Within DFT-PBE, L11 NiCu in R-3m (remark: doubtful) is found to have a N(E) within ~0.2 eV of E_F of 0.833 states/eV per atom and a spin polarisation near the Fermi level of -17.83 %.
Within DFT-PBEsol, the (100) surface of AgCu2Sn in Pmn21 (8.9 Å film) is found to have a N(E) within ~0.2 eV of E_F of 0.295 states/eV per atom.